Simulation summary

SrRh2As2 (P21/c) by DFT (PBEsol) (remark: without LO-TO splitting) → highest phonon wavenumber at q = 0 (without LO–TO splitting) 269 cm-1
Cs3VO2S2 (Imm2) by DFT (PBEsol) (remark: without LO-TO splitting) → highest phonon wavenumber at q = 0 (without LO–TO splitting) 857 cm-1
Ti4CrPd3 (P4/mmm) by DFT (r2SCAN) (remark: without LO-TO splitting) → highest phonon wavenumber at q = 0 (without LO–TO splitting) 311 cm-1
SrScPt2Ga2 (P-3m1) by PET-OMat-S (machine-learned potential) (remark: without LO-TO splitting) → highest phonon wavenumber at q = 0 (without LO–TO splitting) 218 cm-1
PdNiIn2Bi (P3m1) by DFT (PBEsol) (remark: without LO-TO splitting) → highest phonon wavenumber at q = 0 (without LO–TO splitting) 170 cm-1
ScPt2Zn (P63/mmc) by PET-OMAD-S (machine-learned potential) (remark: without LO-TO splitting) → highest phonon wavenumber at q = 0 (without LO–TO splitting) 220 cm-1
NbPd8 (I4/mmm) by SevenNet-l3i5 (machine-learned potential) (remark: without LO-TO splitting) → highest phonon wavenumber at q = 0 (without LO–TO splitting) 193 cm-1
Ti3TaIn2 (P-3m1) by DFT (PBEsol) (remark: without LO-TO splitting) → highest phonon wavenumber at q = 0 (without LO–TO splitting) 267 cm-1
Ca4YSe5 (I4/mmm) by DFT (PBEsol) (remark: without LO-TO splitting) → highest phonon wavenumber at q = 0 (without LO–TO splitting) 215 cm-1
Sr5AgO6 (C2/m) by MACE-MPA-0 (machine-learned potential) (remark: without LO-TO splitting) → highest phonon wavenumber at q = 0 (without LO–TO splitting) 402 cm-1
InCu3O2 (Cmce) by SevenNet-l3i5 (machine-learned potential) (remark: without LO-TO splitting) → highest phonon wavenumber at q = 0 (without LO–TO splitting) 606 cm-1
In3Ga5Se4S4 (Pm) by rVV10 (remark: without LO-TO splitting) → highest phonon wavenumber at q = 0 (without LO–TO splitting) 318 cm-1
Sn3Si6C (Imm2) by PET-MAD-S 1.6 (machine-learned potential) (remark: without LO-TO splitting) → highest phonon wavenumber at q = 0 (without LO–TO splitting) 500 cm-1
Zr3In (P63/mmc) by MACE-MPA-0 (machine-learned potential) (remark: without LO-TO splitting) → highest phonon wavenumber at q = 0 (without LO–TO splitting) 141 cm-1
B4PAs2Sb (R3m) by PET-MAD-S 1.6 (machine-learned potential) (remark: without LO-TO splitting) → highest phonon wavenumber at q = 0 (without LO–TO splitting) 794 cm-1
NbNiSn (F-43m) by MACE-MPA-0 (machine-learned potential) (remark: without LO-TO splitting) → highest phonon wavenumber at q = 0 (without LO–TO splitting) 230 cm-1
Y2CoZn (Fm-3m) by MACE-MPA-0 (machine-learned potential) (remark: without LO-TO splitting) → highest phonon wavenumber at q = 0 (without LO–TO splitting) 145 cm-1
Be2Zn3SSe4 (I-4m2) by SevenNet-l3i5 (machine-learned potential) (remark: without LO-TO splitting) → highest phonon wavenumber at q = 0 (without LO–TO splitting) 551 cm-1
ScAg2Zn (P4mm) by DFT (PBEsol) (remark: without LO-TO splitting) → highest phonon wavenumber at q = 0 (without LO–TO splitting) 201 cm-1
CaCu2GaGe (Imm2) by MACE-MPA-0 (machine-learned potential) (remark: without LO-TO splitting) → highest phonon wavenumber at q = 0 (without LO–TO splitting) 212 cm-1
LaPdAgSn2 (P4/nmm) by DFT (PBEsol) (remark: without LO-TO splitting) → highest phonon wavenumber at q = 0 (without LO–TO splitting) 212 cm-1
Fe6SiGe2 (P-62m) by DFT (r2SCAN) (remark: without LO-TO splitting) → highest phonon wavenumber at q = 0 (without LO–TO splitting) 443 cm-1
Sc3HfC2Sb2 (P3m1) by PET-OMat-S (machine-learned potential) (remark: without LO-TO splitting) → highest phonon wavenumber at q = 0 (without LO–TO splitting) 519 cm-1
Co3Ga4 (R-3m) by DFT (PBEsol) (remark: without LO-TO splitting) → highest phonon wavenumber at q = 0 (without LO–TO splitting) 269 cm-1
TiCu2 (P63/mmc) by EAM (force field) (remark: without LO-TO splitting) → highest phonon wavenumber at q = 0 (without LO–TO splitting) 358 cm-1
Ba2LaRh (P4/nmm) by DFT (PBEsol) (remark: without LO-TO splitting) → highest phonon wavenumber at q = 0 (without LO–TO splitting) 111 cm-1
Co4Ga3Al (P4/mmm) by DFT (PBEsol) (remark: without LO-TO splitting) → highest phonon wavenumber at q = 0 (without LO–TO splitting) 369 cm-1
HfTiFeIr (F-43m) by MACE-MPA-0 (machine-learned potential) (remark: without LO-TO splitting) → highest phonon wavenumber at q = 0 (without LO–TO splitting) 211 cm-1
FrLuSe2 (R-3m) by DFT (PBEsol) (remark: without LO-TO splitting) → highest phonon wavenumber at q = 0 (without LO–TO splitting) 167 cm-1
YSc2In2N5 (I4/mmm) by DFT (PBEsol) (remark: without LO-TO splitting) → highest phonon wavenumber at q = 0 (without LO–TO splitting) 604 cm-1
Fe2Ni7 (P-31m) by DFT (PBEsol) (remark: without LO-TO splitting) → highest phonon wavenumber at q = 0 (without LO–TO splitting) 293 cm-1
ScTaO4 (P2/m) by rVV10 (remark: without LO-TO splitting) → highest phonon wavenumber at q = 0 (without LO–TO splitting) 681 cm-1